DFT results

Crystal & Case & Theory & Energy relative to the unstrained cell [meV/atom] & Uniaxial stress, positive in tension [GPa] \\
\hline
tetragonal KNbO3 & -2.25% uniaxial strain along [110] & DFT (PBEsol) & 5.133 & -5.672 \\